Computed values

Q: What does DD-PBE0 on HSE06 geometries give for substitutional beryllium complexed with substitutional magnesium in cubic diamond (C) (charge +1, spin 1/2, about Cs symmetry, nucleus: C with 4 C at 1.54 to 1.55 Å, 2.39 Å from the atom with the most spin, mean of 2 alike)?
A: The isotropic ¹³C hyperfine coupling constant is 19.5 MHz, the dipolar ¹³C hyperfine coupling constant T (A∥ = a<sub>iso</sub> + 2T) is 4.51 MHz and the integrated spin magnetization in the atom's Voronoi volume is 0.032 electrons.

Task: estimate the PBEsol on HSE06 geometries result for carbon on the silicon site complexed with a silicon vacancy in 3C-SiC (3C polytype, charge -1, spin 3/2, about Cs symmetry, nucleus: C with 3 Si at 1.83 Å, 3.38 Å from the atom with the most spin, mean of 2 alike).
Answer: isotropic ¹³C hyperfine coupling constant 38.7 MHz, dipolar ¹³C hyperfine coupling constant T (A∥ = a<sub>iso</sub> + 2T) 14.7 MHz and integrated spin magnetization in the atom's Voronoi volume 0.522 electrons